DFT results

| Compound | Symmetry | Method | Mass per unit volume [g/cm^3] | Formation energy with respect to competing phases [meV per atom] | E_coh [eV/atom] |
|---|---|---|---|---|---|
| NaNbSe₂ | P6₃/mmc | r2SCAN meta-GGA | 5.57 | -31 | 4.34 |